DFT results

mBEEF predicts that Ti3S4Te2 [P-3m1, trigonal] (remark: doubtful: it includes the strain energy of another functional's geometry) has an E_f of -1.2 eV per atom. PET-MAD-S 1.6 (machine-learned potential) predicts that Li4Au3Sb [I4/mmm, tetragonal] has an atomic volume of 16 Å3/atom. r2SCAN gives Zn2SbTi3O8 [R-3m] (+1% biaxial strain in the (10-10) plane) a DOS within ~0.4 eV of E_F of 0.360 states/eV per atom, a strain energy of 1.934 meV atom⁻¹ and an average in-plane stress (σ_xx + σ_yy)/2 (tensile > 0) of 2.609 GPa. r2SCAN gives Fe6GaGe [P-6m2, hexagonal] a theoretical energy gap of 0.0 eV.